DFT results

Compound  Functional  Remark  ΔE of reaction with adsorbates at infinite separation [eV]
dissociation step *Ir(CH$_{2}$CHCH$_{2}$)(CO) → *Ir(CO) + *CH$_{2}$CHCH$_{2}$ on the (100) facet of Ir  optB88-vdW//rev-vdW-DF2  this method puts whole depositions too far uphill  -0.09
the reaction cyclo[C(CHCH)CH(O)CHCHCH]* + O* → cyclo[C(CHC)CH(O)CHCHCH]* + OH* on Rh(100)  r2SCAN+rVV10//rev-vdW-DF2  not checked against measurements  -0.10